Compound	Symmetry	Method	Result	experiment
Nb1 Rh5 Sc4	P4/mmm	r2SCAN meta-GGA	absorption of a small sphere in water (400 to 700 nm) 19 μm²/μm³; absorption of a small sphere in water (700 to 1350 nm) 5.5 μm²/μm³	-
Ba2 Ce1 O6 Pu1	P21/c	HSE06 hybrid DFT	calculated least direct gap 3.09 eV	-
Rb1 Sc1 Se4	P4/nbm	r²SCAN+rVV10	energy of formation -1.23 eV per atom	-
CaLaPd2Ge4	Amm2	r2SCAN meta-GGA	plasma frequency 4.63 eV; rms Fermi velocity 6.69 ×10⁵ m/s; resistivity times mean free path 15.9 ×10⁻¹⁶ Ω m²; lowest plasma frequency 2.79 eV; highest plasma frequency 5.64 eV; resistivity times mean free path along best axis 10.6 ×10⁻¹⁶ Ω m²	-
Br1 N1 Zn2	Pnma	r2SCAN meta-GGA	hole mass (along a) 0.72 m_e; hole mass (along c) 1.3 m_e; hole mass (along b) 30 m_e	-
TaC10N2H10Cl4	C2/m	r²SCAN+rVV10 shifted to the HSE06 gap	refractive index at long wavelengths 1.94; electronic permittivity 3.77; refractive index at 589 nm 2.11; birefringence at long wavelengths 0.367; birefringence at 589 nm 0.793; onset of direct absorption at 1 per μm 1.87 eV	-
Bi2ZnF11	Ibam	r2SCAN meta-GGA	states at the Fermi level 0.13 per eV per atom	-
Cs3Nd2HoTe6	C2/m	r²SCAN+rVV10	hole mass (along a) 0.39 m_e; hole mass (along b) 0.39 m_e; hole mass (normal to the ab plane) 2.6 m_e	-
NaTl2PS4	I-42m	r²SCAN+rVV10	calculated least direct gap 1.70 eV; calculated band gap with spin-orbit coupling 1.41 eV	-
C14H10ClN3S	P-1	r²SCAN+rVV10	elastic constant (C11) 12.2 GPa; elastic constant (C12) 9.0 GPa; elastic constant (C13) 6.5 GPa; elastic constant (C22) 21.7 GPa; elastic constant (C23) 4.9 GPa; elastic constant (C33) 12.3 GPa	-
Rb2SiF6	Fm-3m	r2SCAN meta-GGA	energy above hull 0.0 meV/atom; cohesive energy 4.69 eV/atom; density 3.50 g/cm³	density = 3.332 g/cm³
Fr2 S5 U2	Cmce	r²SCAN+rVV10	energy above hull 0.0 meV/atom; density 7.08 g/cm³; formation energy with spin-orbit coupling -1.726 eV/atom	-
F1 O3 Se1 Y1	P21/c	r2SCAN meta-GGA	elastic constant (C11) 212 GPa; elastic constant (C12) 34.6 GPa; elastic constant (C13) 32.3 GPa; elastic constant (C22) 123 GPa; elastic constant (C23) 32.9 GPa; elastic constant (C33) 132 GPa	-
Ag1 Br5 Pd1 Tl1	C2/c	r²SCAN+rVV10	band centre from the Fermi level (filled shells, Pd 4d) -3.24 eV; electrons per atom (filled shells, Br 4p) 5.3; band centre from the Fermi level (filled shells, Br 4p) -2.65 eV	-
Ni6 Ti2 Zr1	P-1	r2SCAN meta-GGA	electrons per atom (filled shells, Zr 4d) 3.3; band centre from the Fermi level (filled shells, Zr 4d) -2.55 eV; electrons per atom (filled shells, Ti 3d) 2.9; band centre from the Fermi level (filled shells, Ti 3d) -2.12 eV; electrons per atom (filled shells, Ni 3d) 8.9; band centre from the Fermi level (filled shells, Ni 3d) -1.80 eV	-
B2 Pt3 Rh1	C2/m	r2SCAN meta-GGA	nearest neighbours (Rh–B) 2.06 Å; nearest neighbours (Pt–B) 2.14 Å	-